First-principles data

crystal  space group  system  theory  cubic anharmonicity of the forces at classical thermal amplitudes as a percentage of the harmonic term  percentage of the inverse lifetime of heat-carrying phonons due to four-phonon collisions  tunnelling contribution as a percentage of thermal conductivity
CuGa5S8  P-42m, no. 111  at 600 kelvin  r²SCAN  25  17  5